amorphous In-Ga-Zn oxide (In:Ga:Zn = 2:3:1), O atom (bonded to 2 In and 2 Ga; 2.69 Å from the defect) at interstitial H (charge -1; as H on metal; nearest metals Ga at 1.5 Å, Ga at 2.5 Å, Ga at 2.7 Å, In at 2.9 Å and In at 3.2 Å)
functional: HSE06 on r²SCAN geometries
remark: such values missed their lab check; a learned potential made the glass; usually not the lowest form at this charge
¹⁷O NMR quadrupolar coupling parameter C_Q: 3.84 MHz

cyclo[CH(SiCl$_2$)CHCHCHCH](ads) on Mo$_5$Si$_3$(110), Si-terminated
functional: rev-vdW-DF2
remark: this method missed its lab check
ΔE$_f$ [HCl(g)/SiH$_4$(g)/CH$_4$(g)/H$_2$(g) reference]: 2.09 eV

one Li atom on free-standing pristine monolayer WSe$_2$ in the 1H phase, under 6% biaxial tension
functional: rev-vdW-DF2 on r²SCAN+rVV10 geometries
remark: the same calculation in r2SCAN+rVV10 missed its lab check
−ΔE$_{ads}$ at the most stable site, relative to the free atom: 1.88 eV
saddle-point energy for permeation relative to the free atom: 0.51 eV

heavily Ge-doped InAlP$_2$ (P-4m2) with 3.12% substitution on the In sublattice (3.4×10²⁰ cm⁻³), long-range-ordered alloy, regularly spaced neutral dopants, constrained to the pristine r2SCAN cell, no SO coupling
functional: LAK on r²SCAN geometries
remark: not checked against measurements
energy of the conduction-band valley at fractional position 0.21 along the Γ→Z line relative to the conduction-band minimum, undoped host: 0.137 eV
change upon doping in the energy offset from the CBM of the conduction valley at fractional position 0.21 on the path from Γ to Z: 0.036 eV
E$_C$,R − E$_{CBM}$ (undoped host): 0.323 eV
change in the R-point conduction valley energy measured from the band edge due to doping: 0.070 eV